[r²SCAN, from the optical spectrum] Pd2PtCdIn2 [Pmc21]: free-carrier plasma frequency ωp = 6.75 eV
[r²SCAN, from the optical spectrum] Li6GeSbSeS [I4mm]: free-carrier plasma frequency ωp = 5.12 eV